Calculated properties

Formula & System & Method & Remark & Franck–Condon energy E$_{FC}$ in final charge state +2, from the ground-state geometry of initial charge state +1 [eV] & Huang–Rhys factor in charge state +2, starting from the geometry of charge state +1 & Effective phonon energy ħΩ in charge state +2, along the +2/+1 configuration coordinate [meV] & Franck–Condon energy E$_{FC}$ in final charge state +1, from the ground-state geometry of initial charge state +2 [eV] & Huang–Rhys factor in charge state +1, starting from the geometry of charge state +2 & Effective phonon energy ħΩ in charge state +1, along the +2/+1 configuration coordinate [meV] \\
\hline
GaN & As–N complex (As$_\text{N}$–N$_\text{i}$), total spin moment of 1 μB in the +2 charge state and 0 μB in the +1 charge state & HISS & it has rearranged away from the named sites; one charge is never the lowest (negative U); the pair isn't bound at some charges; such values missed their lab check & 0.65 & 16 & 34 & 0.69 & 18 & 34 \\